Computed values

formula; symmetry; case; method; remark; total magnetic moment per cell [μB]; largest single-site spin moment (m_max) [μB]
langasite Ba3Fe3Si2TaO14; -; neutral iron self-interstitial (Fe_i), supercell of 46 atoms; PBEsol; not the ground state; 32; 3.645
M-type GdTaO4; C2/c; Au substituting for Ta, 1 in 4; r²SCAN; -; 28; 6.919
Ni3In; P63/mmc, no. 194; bismuth dopant on a nickel site (Bi_Ni), site fraction 1/18; r²SCAN; -; 0.000; 0.000
NiAl2O4; I41/amd, no. 141; manganese dopant on a nickel site (Mn_Ni), site fraction 1/4; HSE06; -; 11; 4.511